First-principles data

| Crystal | Symmetry | System | Method | Theoretical E_gap [eV] |
|---|---|---|---|---|
| Cd6S3Se2Te | P31m | -1.5% uniaxial strain along [1-100] | DFT (LDA) | 0.32 |